DFT results

When Ta4BeAl (I422) is calculated with r2SCAN+rVV10, the theoretical density is 13.28 g/cm3, the energy above the convex hull of competing phases is 56 meV per atom, the atomization energy per atom is 7.01 eV per atom and the DOS(EF) is 0.51 per eV per atom.
When LiRhSn4 (I4/mcm) is calculated with r2SCAN+rVV10, the theoretical density is 7.84 g/cm3, the energy above the convex hull of competing phases is -21 meV per atom, the atomization energy per atom is 3.91 eV per atom and the DOS(EF) is 0.20 per eV per atom.